Simulation summary

Task: estimate the PBEsol on HSE06 geometries result for the Zr-Nb pair (Zr(Hf)–Nb(Hf)) in monoclinic HfO2 (charge -1, spin 1, about C1 symmetry, nucleus: Zr with 7 O at 1.99 to 2.28 Å, part of the defect, 3.92 Å from the atom with the most spin).
Answer: atomic spin population (Voronoi partitioning) 0.039 electrons

Q: What does r2SCAN give for a Si dangling bond (backed by two Si and one O) with added S near the interface of SiO2 on Si0.75Ge0.25(001) strained to Si (0.8 Å into the Si0.75Ge0.25 from interface 2) (remark: one site in one model; the site was built around H, so may be tight; a lower structure may be missing; the passivant also bonds to other atoms; not checked against measurements)?
A: The energy required to remove the S atom to a free neutral atom at fixed defect charge +1 is 3.34 eV, the energy required to remove the S atom to a free neutral atom at fixed defect charge 0 is 3.22 eV, the energy required to remove the S atom to a free neutral atom at fixed defect charge -1 is 3.95 eV, the binding energy (BE) relative to gas-phase atomic S (EF − E_VBM = 0 in Si0.75Ge0.25, positive means bound) is 3.34 eV, the Eb vs. free S atom (EF = Ev + Eg/2 in Si0.75Ge0.25, > 0 if bound) is 3.34 eV and the energy cost of removing the bound S as a free atom with EF at the conduction band edge of Si0.75Ge0.25 is 3.63 eV.

Q: What does r2SCAN give for an In atom (bonded to 5 O and 1 H; to 6 O without the defect; 1.86 Å from the defect) at interstitial H (charge -1; as H on metal; nearest metals Zn at 1.6 Å, In at 1.9 Å, In at 2.8 Å, Ga at 3.1 Å and In at 3.4 Å) in amorphous In-Ga-Zn oxide (In:Ga:Zn = 3:2:1) (remark: not checked against measurements; a learned potential made the glass; usually not the lowest form at this charge; includes a lasting rearrangement of the glass; without the cell's charged background, about 0.2 eV higher per unit of positive charge; with the core hole its sign may differ)?
A: The In 1s binding energy shift without final-state effects, relative to the In average in the defect-free film is 0.16 eV and the initial-state In 1s core-level binding energy shift relative to the same atom in the defect-free structure is 0.14 eV.

Task: estimate the r2SCAN result for interstitial N at the Σ5 (310)[001] symmetric tilt grain boundary in L12 Al3Sc (one solute atom per 1.06 nm²) (remark: not checked against measurements).
Answer: solute-induced change in the work of separation per solute atom in the Rice-Wang model, lowest-energy site on either fracture surface (negative = embrittling) -0.17 eV and ΔW_sep per unit area with the solute on its preferred fracture surface, at the most stable site -0.03 J/m2

Q: What does rev-vdW-DF2 give for the reaction Cu(dmap)2(g) + 2 Al(CH3)3(g) → Cu(s) + 2 Al(dmap)(CH3)2(g) + 2 CH3(g) (dmap: 1-dimethylamino-2-propoxide) (remark: this method missed its lab check, putting depositions too far uphill)?
A: The electronic energy change of the reaction, ΔE is -1.20 eV, the free energy change of the reaction at 200 °C, 1 bar of each gas is -1.73 eV, the free energy change of the reaction at 300 °C, 1 bar of each gas is -1.82 eV and the free energy change of the reaction at 400 °C, 1 bar of each gas is -1.91 eV.

Task: estimate the HSE06 result for the vacancy-Mg pair (V(Al)–Mg(Al)) in wurtzite AlN [P6_3mc, #186] (net spin 2 μB at charge 0 and 3 μB at charge -1) (remark: the spin is unsure; may be a broken-symmetry spin state; such barriers missed their lab check, and real ones can be far lower).
Answer: classical hole trapping barrier from configuration-coordinate potential energy curves, defect charge -1 before capture 0.61 eV and Marcus-theory energy barrier to hole capture, initial charge -1 0.61 eV

Task: estimate the optB88-vdW//rev-vdW-DF2 result for the reaction SiF3CH3* → CH3* + SiF3* on Ni/Si-terminated NiSi(010) (axes b < a < c) (remark: not checked against measurements).
Answer: reaction energy with each species adsorbed separately -0.59 eV

Q: What does RPBE on rescaled rev-vdW-DF2 geometries give for Ru(10-10) with one Ru atom 3.0 Å below the surface replaced by Pd (remark: the same calculation in rev-vdW-DF2 missed its lab check on pure metals)?
A: The E_f(Pd_Ru) with respect to solid Pd and Ru is 0.63 eV and the segregation energy relative to the equivalent site 4.6 Å below the surface (negative if this site is favored) is 0.15 eV.

Task: estimate the r²SCAN+rVV10 result for the reaction Y-O-H* + Ti(OMe)4 → Y-O-Ti(OMe)3* + MeOH (next cycle's ligand exchange; following O-H* + YCp3 → O-Y(C5H5)2* + CpH and then O-Y(C5H5)2* + H2O → O-Y(C5H5)(OH)* + CpH and then O-Y(C5H5)(OH)* + H2O → O-Y(OH)2* + CpH; the grafted Y is bonded to three O and one OH of the surface) on low-cristobalite SiO2(101) carrying 4.9 single (Q³) SiOH groups per 100 Å² (1.63 nm² cell) (remark: this method missed its lab check on barriers; a surface group had already gained or lost an atom, unlike in the equation; the reference surface relaxed to a lower form; the starting fragment isn't quite the equation's).
Answer: activation energy from the adsorbed state 0.91 eV, transition-state energy relative to the separated reactants -1.49 eV, transition-state energy relative to the adsorbed products 0.20 eV and largest energy rise from any state to any later state along the reaction coordinate, including product desorption 1.32 eV

Task: estimate the r²SCAN with semicore states result for an In atom (bonded to 5 O at 2.05 to 2.41 Å) in In-Ga-Zn oxide (amorphous, 2:3:1 metal atomic ratio) (defect-free, quenched sample 5) (remark: such values missed their lab check, which had only other elements; a learned potential made the glass).
Answer: C_Q (e²qQ/h) of ¹¹⁵In -215 MHz

Task: estimate the binary-encounter-Bethe (BEB) theory on G0W0 levels//ωB97X-D3(BJ) result for gaseous Al(allyl) (name: (allyl)aluminium) (remark: not checked against measurements).
Answer: E(σ_max) for electron-impact ionization 60 eV

Task: estimate the HSE06 ΔSCF on r²SCAN+rVV10 geometries result for an Al atom (bonded to 2 C and Cl, and to O of the surface) of intact adsorbed AlMe2Cl on bare anatase TiO2(101) (coverage 0.86 per nm²) (remark: its lab check passed, but had no case like this; its calibration, in a metal, may not carry over).
Answer: binding energy Eb of the aluminum 2p3/2 level with respect to the vacuum level of the surface without adsorbates (calibrated to one measured line) 78.35 eV

Q: What does r²SCAN+rVV10//rev-vdW-DF2 give for the elementary step CCCHO* + * → HCO* + C2* on Ir(100) (remark: not checked against measurements)?
A: The reaction energy with each species adsorbed separately is 0.11 eV.

Task: estimate the HSE06 on r²SCAN geometries result for an O atom (bonded to 1 Ga and 3 Zn; 3.09 Å from the defect) at interstitial H (charge +1; as a hydroxyl; nearest metals Ga at 2.3 Å, Ga at 2.4 Å, Ga at 2.6 Å, Ga at 3.3 Å and Ga at 3.3 Å) in non-crystalline Ga-Zn oxide of metal composition Ga:Zn = 2:1 (remark: such values missed their lab check; a learned potential made the glass).
Answer: nuclear quadrupole coupling constant C_Q of ¹⁷O -3.78 MHz

Q: What does r²SCAN on HSE06 geometries give for W on Ga's site in zinc-blende GaAs [F-43m] (charge 0, spin 1/2, about D2d symmetry, nucleus: Ga with 4 As at 2.45 to 2.47 Å, 4.02 Å from the atom with the most spin, mean of 8 alike) (remark: the ground state is unsure)?
A: The atomic spin population (Voronoi partitioning) is 0.005 electrons.

Task: estimate the ωB97M-V//ωB97X-D3(BJ) result for gaseous Pt(HCOO)F5.
Answer: ground-state multiplicity 3

Q: What does HSE06 give for V_O near the a-ZrO2/a-SiO2 interface (1.2 Å into the amorphous ZrO2 from interface 1) (remark: one site in one model; a metastable level; the glass itself may hold the carrier; the defect moves or rebonds away from this site; a lower structure may be missing; this method missed its lab check)?
A: The ε(+2/+1) − E_VBM, a-ZrO2 is 5.06 eV.

Q: What does r2SCAN give for an O atom (bonded to 4 In; 3.31 Å from the defect) at an O vacancy holding one H (charge +1; as H on metal; the missing O was bonded to 3 In; nearest metals In at 1.9 Å, In at 2.0 Å, In at 2.1 Å, In at 3.6 Å and In at 3.7 Å) in non-crystalline In-Zn oxide of metal composition In:Zn = 5:1 (remark: such values missed their lab check; a learned potential made the glass)?
A: The nuclear quadrupole coupling constant C_Q of ¹⁷O is -2.59 MHz and the EFG asymmetry parameter η is 0.54.

Q: What does HSE06 give for Te on S's site beside a vacancy of S across the layer in free-standing monolayer 2H-MoS2 (remark: not checked against measurements)?
A: The complex binding energy for neutral pair from neutral constituents (positive if bound) is -0.18 eV.

Task: estimate the r²SCAN+rVV10 on rescaled r²SCAN geometries result for iodine trapped by the silicon vacancy in IrSi [Pnma, #62] (I next to 6 Ir and 4 Si, including the vacancy's formation, I taken from I2 gas, removed Si referred to the pure element) (remark: not checked against measurements).
Answer: energy of solution ΔE_sol (ZPE not included) 3.93 eV and solution energy including r2SCAN zero-point energy 3.96 eV

Q: What does BEEF-vdW + harmonic transition-state theory on rescaled rev-vdW-DF2 geometries and vibrations give for out-diffusion of N at the tetragonal WSi2(112) surface with Si termination (the most weakly bound atom of an adsorbed layer of 4.8 N atoms/nm² (4 per cell), with the others left on the surface, from its most stable site up to 2.15 Å deep to that on the surface) (remark: not checked against measurements; the saddle leads to a state with a displaced host atom)?
A: The log10 k (k in s⁻¹) at 200 °C is 11.2, the log10 k (k in s⁻¹) at 300 °C is 11.5 and the log10 k (k in s⁻¹) at 400 °C is 11.7.

Task: estimate the binary-encounter-Bethe (BEB) theory on G0W0 levels//ωB97X-D3(BJ) result for gaseous Ru(O)H2 (name: dihydridooxoruthenium) (remark: not checked against measurements).
Answer: electron-impact total ionization cross section (TICS) at 10 eV 0.0702 Å², electron-impact total ionization cross section (TICS) at 12 eV 0.430 Å², electron-impact total ionization cross section (TICS) at 15 eV 1.55 Å², electron-impact total ionization cross section (TICS) at 20 eV 3.50 Å², electron-impact total ionization cross section (TICS) at 30 eV 5.94 Å² and electron-impact total ionization cross section (TICS) at 50 eV 7.86 Å²

Q: What does optB88-vdW//rev-vdW-DF2 give for the reaction Mo((CH3)3CN)2(N(CH3)2)2(g) → Mo(s) + 4/3 (CH3)3CNH2(g) + 2/3 CH3C(CH2)CH3(g) + 2 CH3NCH2(g) + 1/3 N2(g) (remark: this method missed its lab check, putting depositions too far uphill)?
A: The electronic energy change of the reaction, ΔE is 2.13 eV, the free energy change of the reaction at 200 °C, 1 bar of each gas is -0.56 eV, the free energy change of the reaction at 300 °C, 1 bar of each gas is -1.08 eV and the free energy change of the reaction at 400 °C, 1 bar of each gas is -1.59 eV.

Task: estimate the r²SCAN+rVV10 result for NaCl-type ZnO with 4 Be substituted for Zn per 16 formula units (one quasi-random cell, stress-free, space group P1, pseudocubic axes a ≤ b ≤ c) (remark: not checked against measurements; the rock-salt cell is probably only metastable; the rock-salt cell is far from its ideal form; functionals give different forms of the rock-salt cell; includes local shifts around the defects).
Answer: average Zn polar off-centering along a 0.040 Å, b component of the average Zn polar displacement 0.075 Å, average Zn polar off-centering along c 0.192 Å and ionic polarisation (point-charge model, formal valences) 22.6 μC cm⁻²

Task: estimate the LAK ΔSCF on r²SCAN geometries result for a Ga atom (neighbours O at 1.85, 1.86, 1.89, 1.91 and 2.05 Å; nearest metal Ga at 2.79 Å; 2.59 Å from the defect) at interstitial H (charge +1; as a hydroxyl; nearest metals Ga at 2.3 Å, Ga at 2.6 Å, Ga at 2.8 Å, Ga at 2.8 Å and Ga at 2.8 Å) in non-crystalline In-Ga oxide of metal composition In:Ga = 1:5 (remark: not checked against measurements; a learned potential made the glass; without the cell's charged background, about 0.2 eV higher per unit of positive charge).
Answer: Ga 2p core-level shift (CLS) from the mean Ga binding energy in the pristine film 0.35 eV

Q: What does optB86b-vdW on r²SCAN geometries give for Ca migration by the vacancy mechanism in VN [P-6m2] (on V's site, paired with a vacancy of V, rich limits set by the pure elements or spontaneous vacancies, ignoring other compounds) (remark: the same calculation in r2SCAN missed its lab check; a structure wasn't relaxed in its final electronic state; diffusion in real samples may be far faster)?
A: The V-rich activation energy for diffusion via equilibrium vacancies is 6.46 eV and the N-rich activation energy for diffusion via equilibrium vacancies is 3.73 eV.

Q: What does binary-encounter-Bethe (BEB) theory on G0W0 levels//ωB97X-D3(BJ) give for gaseous Ta(NMe2)3 (name: tris(dimethylamido)tantalum) (remark: not checked against measurements)?
A: The electron-impact total ionization cross section (TICS) at 8 eV is 2.39 Å², the electron-impact total ionization cross section (TICS) at 10 eV is 4.21 Å², the electron-impact total ionization cross section (TICS) at 12 eV is 6.10 Å², the electron-impact total ionization cross section (TICS) at 15 eV is 9.45 Å², the electron-impact total ionization cross section (TICS) at 20 eV is 16.4 Å² and the electron-impact total ionization cross section (TICS) at 30 eV is 26.0 Å².

Task: estimate the r2SCAN result for V at the coincidence heterointerface of Cu(111) on Si-terminated 3C-SiC(111) (substituting on the most open Cu site, one solute atom per 0.72 nm², matched at 13:9 surface cells, rotated by 13.9°, SiC strained by -1.4% and -1.4%) (remark: not checked against measurements; an idealized interface, with no sites tried inside the SiC).
Answer: segregation energy ΔE_seg from a bulk Cu substitutional site (negative if bound) -0.37 eV

Q: What does r2SCAN give for centrosymmetric orthorhombic (Pbcn) Hf0.75Zr0.25O2 with Ti dopants on 6.25% of the metal sites (stress-free, one quasi-random Hf23Zr7Ti2O64 cell) (remark: not checked against measurements)?
A: The ΔE relative to the polar Pca2_1 phase is 11.1 meV per formula unit.

Task: estimate the r2SCAN result for a Ga atom (bonded to 4 O and 1 H; to 5 O without the defect; 1.82 Å from the defect) at an O vacancy holding one H (charge +1; as H on metal; the missing O was bonded to 3 Ga and 1 Zn; nearest metals Ga at 1.8 Å, Ga at 2.0 Å, Ga at 2.4 Å, Zn at 2.6 Å and Ga at 3.6 Å) in In-Ga-Zn oxide (amorphous, 1:4:1 metal atomic ratio) (remark: not checked against measurements; a learned potential made the glass; without the cell's charged background, about 0.2 eV higher per unit of positive charge; with the core hole its sign may differ).
Answer: Ga 1s binding energy shift without final-state effects, relative to the Ga average in the defect-free film 0.07 eV and initial-state Ga 1s core-level binding energy shift relative to the same atom in the defect-free structure 0.48 eV

Q: What does r²SCAN on r²SCAN+rVV10 geometries give for a surface Ti atom (bonded to 5 N, and to N of the adsorbate; 0.2 Å above the adsorbate-free surface's top heavy atom) beside the adsorbed product of the step SiH2(NHtBu)2 → SiH2(NHtBu)* + NHtBu* on clean TiN(100) slab (coverage 0.86 per nm²) (remark: the program warned about the relaxation's electronic state; the product may have lower forms)?
A: The Bader charge on Ti in the ground state is 1.97 e and the Q_Bader of Ti (final state, incl. core-hole charge) is 1.59 e.

Task: estimate the G0W0@ωB97X-D3(BJ)//ωB97X-D3(BJ) result for gaseous InMe2(OH) (name: hydroxodimethylindium).
Answer: binding energy of occupied level 1, counted from the highest, with levels of like energy grouped 9.7 eV